DFT results

(0001)-oriented CsSbO3 surface in R-3 by HSE06, with the vacuum from r2SCAN+rVV10 -> ionization energy I from DFT-HSE06 4.58 eV, EA (HSE06) 0.19 eV
Rb2LiYCl6 in I4/m by r2SCAN+rVV10 -> formation energy per atom -2.48 eV per atom
(001)-oriented CsRh2As2 surface in I4/mmm, another cut by DFT-PBE -> surface energy σ 0.43 J m-2
LuTeCl in C2/m by vdW-DF-cx -> atomic volume 30.5 Å3/atom